Calculated properties

0.25 ML O(fcc)/Ir(111)-(2×2), I atom (bonded to Ti, and to 3 Ir of the surface; one of 2 alike) of intact adsorbed TiI4, at a coverage of 0.98/nm² by r²SCAN+rVV10 (remark: at best metastable, as a reacted form is lower; a bond of the surface opens) -> bond length d(I-Ti) 2.79 Å, shortest I–Ir bond length to the surface 2.77 Å, longest I–Ir bond length to the surface 2.96 Å, height h above the top non-H atom of the adsorbate-free slab 1.1 Å